Calculated properties

crystal  symmetry  method  result  experiment
rhombohedral Rb3VO3Se  #161  r2SCAN+rVV10  electron effective mass for density of states calculations 13 mₑ; Nc at 300 K 1.2e+21 cm^-3; energy of the next conduction band above the lowest one 0.00 eV; effective hole mass 13 mₑ; hole DOS effective mass 18 mₑ; effective density of states in the valence band at 300 K 2e+21 cm^-3  -
monoclinic LaTa3O9  #11  HSE06  calculated band gap 4.69 eV  LaTa3O9 (perovskite): band gap = 3.87 eV
tetragonal Y2Ru5GeSi2  #127  r2SCAN  lightness (L*) 73; CIE a* 0.00; yellowness (b*) -2; CIELAB chroma C* 2  -
tetragonal Ti5Ga11  #99  r2SCAN  mean Bader effective charge QB of Ti 1.07 e; mean Bader effective charge QB of Ga -0.49 e  -
Sr2MgSnS5  Cmc21  r2SCAN  C11 108 GPa; C12 26.8 GPa; C13 26.9 GPa; C22 49.0 GPa; C23 34.5 GPa; C33 73.3 GPa  -
tetragonal LaPdCuSb2  #129  r2SCAN  ρ 8.18 g/cm3  -
tetragonal SrRuIrGa2  #119  r2SCAN  hyperbolic spectral bandwidth Δ(ħω) 0.00 eV; average interband dielectric loss factor ε″ over the 800–2500 nm band 36  -
cubic HfPt2Zn  #225  r2SCAN  Hf 5d PDOS per atom integrated over occupied states 3.1; occupied Hf 5d band center relative to the Fermi level -3.67 eV; Pt 5d PDOS per atom integrated over occupied states 9.0; occupied Pt 5d band center relative to the Fermi level -3.86 eV; Zn 3d PDOS per atom integrated over occupied states 10; occupied Zn 3d band center relative to the Fermi level -7.59 eV  -